First-principles data

Q: What does B3LYP-D4/C-PCM with no outer waters give for La(NH$_{3}$)(OH)(H$_{2}$O)$_{7}$²⁺ (aq) (tricapped trigonal prismatic, singlet)?
A: The bond distance between La and the ammonia nitrogen is 2.709 angstrom, the La–O(hydroxide) bond distance is 2.472 angstrom, the shortest La–O(water) distance is 2.655 angstrom and the longest La–OH2 bond length is 2.847 angstrom.